DFT results

adsorbed NH2NH on Ru(0001) with preadsorbed NH at 9.8 per nm², cell cross-section 1.02 nm^2 by optB88-vdW//rev-vdW-DF2 (remark: the same calculation in rev-vdW-DF2 missed its lab check on clean surfaces; the layer rearranges into a higher form than its reference, and a lower one may exist) => E_form using NH3 gas and H2 gas as references 1.76 eV, weakening of adsorption relative to the clean surface (positive if weaker) 1.68 eV